SnK₂As₂O₆ (P3̄m1, trigonal) was studied in HSE, where its theoretical band gap equals 4.18 eV.
Mg2InIrO6 (R3) was studied in r²SCAN, where its bulk over shear modulus equals 2.20, its longitudinal sound speed equals 6.35 km/s, its transverse sound speed equals 3.38 km/s, its mean sound speed equals 3.77 km/s, its Debye temperature equals 504 K and its minimum lattice thermal conductivity equals 1.5 W/(m K).
Within r²SCAN, A15 V₃Sb is found to have a nearest neighbours (V–V) of 2.45 Å and a nearest neighbours (V–Sb) of 2.74 Å.
Cr2NiPt6 (Fmmm) was studied in r²SCAN, where its plasma frequency equals 3.72 eV, its rms Fermi velocity equals 3.31 ×10⁵ m/s, its resistivity times mean free path equals 13.6 ×10⁻¹⁶ Ω m², its lowest plasma frequency equals 3.15 eV, its highest plasma frequency equals 4.39 eV and its resistivity times mean free path along best axis equals 10.3 ×10⁻¹⁶ Ω m².
Within r²SCAN, Ir₅VSc₂B₂ (P4/mbm, tetragonal) is found to have an interband ε2 (3 eV) of 21 and an interband ε2 (5 eV) of 13.
Within r2SCAN+rVV10, HgRbAsCl₆ (P312, trigonal) is found to have an electron density of states mass of 1.1 m_e, an effective density of conduction states at 300 K of 2.8e+19 per cm³, a distance to the next conduction band of 0.86 eV, a hole mass of 13 m_e, a hole density of states mass of 10 m_e and an effective density of valence states at 300 K of 8.2e+20 per cm³.
Sn₂InBa₆ (Immm, orthorhombic) was studied in r²SCAN, where its electrons per atom (filled shells, Ba 5p) equals 6.0, its band centre from the Fermi level (filled shells, Ba 5p) equals -14.22 eV, its electrons per atom (filled shells, In 5s) equals 1.7, its band centre from the Fermi level (filled shells, In 5s) equals -4.60 eV, its electrons per atom (filled shells, In 5p) equals 3.3 and its band centre from the Fermi level (filled shells, In 5p) equals -0.54 eV.
Within r²SCAN, Ho3Tm5N8 (R-3m) is found to have a volume of 13.9 Å³/atom.
Within r²SCAN, Ga₅CuY₂ (I4mm, tetragonal) is found to have a shear modulus of 46.6 GPa, a Young's modulus of 114 GPa, a Poisson ratio of 0.22, a density of 6.42 g/cm³, a hydrostatic bulk modulus of 67.1 GPa and a universal anisotropy index of 0.31.
Within r²SCAN, MgAl6O10 (Cm) is found to have an electron mass (along b) of 0.41 m_e, an electron mass (along a) of 0.41 m_e and an electron mass (normal to the ab plane) of 1.4 m_e.
NbTaSc₂C₄ (P2/m, monoclinic) was studied in r²SCAN, where its states at the Fermi level equals 0.13 per eV per atom.
Pd₇As₂Se₂ (C2/m, monoclinic) was studied in r²SCAN, where its states at the Fermi level equals 0.38 per eV per atom.